DFT results

HSEsol predicts that Tc3Mo2WRbCsSb3Se3 (space group P21/m) has a V/N of 26 Å³/atom. r2SCAN, against HSE06's band edges predicts that hydrogen in an interstitial position in VNb2Li3O6 (space group Cmcm) has a donor transition level below the conduction band minimum of 1.12 eV, a depth ΔE of the deepest defect level from the closer of Ec and Ev of 0.77 eV and a formation energy of H_i⁺ at the VBM of 1.77 eV. r2SCAN+rVV10 predicts that Hf4AlBi2N2 (space group P63/mmc) has a net magnetic moment μ of 0.0 Bohr magnetons per atom. evGW0 predicts that AlIn7P8 (space group F-43m) has a calculated electronic band gap of 1.8 eV. r2SCAN gives the (0001) surface of Ru3B2 (space group P-62m) (slab: large) a meta-GGA (r2SCAN) adsorption energy for *N of -1.69 eV, a meta-GGA (r2SCAN) adsorption energy for *O of -1.17 eV and an E_ads(N) − E_ads(O) (r2SCAN) of -0.52 eV. r2SCAN predicts that HfAs2O7 (space group C2) has a formation energy from the elements of -2.1 eV atom⁻¹. r2SCAN gives a (01-11) slab of Rh8LiNa15F48 (space group P3) (remark: perhaps lowered by a distortion) a γ_surf of 0.3 J/m2. r2SCAN gives Ga2MgGeN4 (space group Pmn21) a net magnetic moment μ of 0.0 Bohr magnetons per atom. band alignment in G0W0 (on r2SCAN's bands) predicts that the (100) surface of Si2Se3S (space group P21) has a G0W0 ionization potential of the most stable surface of 7.31 eV and an EA (G0W0) of 3.15 eV. r2SCAN gives a (100) slab of orthorhombic Fe3B (space group Pnma) a γ_surf of 2.9 J/m2. r2SCAN predicts that a (111) slab of AlPt2Li (space group P4/mmm) has a γ_surf of 1.5 J/m2. TASK predicts that Ta2CaO6 (space group Pmc21) has an excess of the minimum direct energy gap over Eg (DFT, TASK functional) of 0.01 eV. r2SCAN gives Al3Be3Cu4YCa (space group C2) a mean energy for a set of vacant lattice sites of 1.62 eV. r2SCAN+rVV10 predicts that Hf3Sc4S12 (space group C2/m) has a formation energy from the elements of -2.0 eV atom⁻¹. r2SCAN gives AuY3O6 (space group C2/m) a theoretical density of 6.48 g cm⁻³, an energy relative to the most stable decomposition products of 13 meV atom⁻¹ and a cohesive energy (E_coh) of 6.27 eV atom⁻¹. r2SCAN gives NdCoGa (space group Pnma) a shear modulus of 44 GPa and a Young's modulus of elasticity of 110 GPa.